amorphous SiO2 with 4.1 × 10¹⁴ OH groups/cm², reaction O-H* + O-GeMe3* → (O)2GeMe2* + CH4 (later ligand exchange; following O-H* + GeMe4 → O-GeMe3* + CH4; the grafted Ge is bonded to one O of the surface), cell area 1.45 nm² / HSE06-D3(BJ)//r2SCAN+rVV10 with a ωB97M-V cluster correction (remark: not checked against measurements; one patch of a glass that a learned potential made) / energy of reaction including desorption of the gaseous product: -0.18 eV / E_adsorbed products − E_reactants, before desorption: -0.30 eV / E_des of the gas-phase product: 0.12 eV
H-capped 4H-SiC(0001) with 12.2 H per nm² swapped for I (one H on every top Si before exchange), 0.98 nm² supercell / r2SCAN+rVV10 (remark: a rebuilt layer, which a real surface needn't reach; on the hexagonally stacked one of this polytype's two terraces; this method missed its lab check on level shifts) / HOMO level of the slab's upper half relative to vacuum: -5.72 eV / conduction band minimum of the slab's upper half relative to vacuum: -5.02 eV